Within HSE06-D3(BJ)//r2SCAN+rVV10, the reaction O-Fe(C5H5)* + O3 → O-Fe(C5H5O3)* (oxidant's insertion; following O-H* + FeCp2 → O-Fe(C5H5)* + CpH; the grafted Fe is bonded to one O and one OH of the surface) on α-cristobalite SiO2(101) terminated by 4.9 non-geminal single silanol groups per nm² (A = 1.63 nm² per surface cell) (remark: not checked against measurements) is found to have an energy of adsorption before reaction, with negative values for bound states of -0.26 eV, a reaction energy relative to the separated reactants of -1.25 eV and a reaction energy relative to the separated reactants, product at the best site found of -1.12 eV.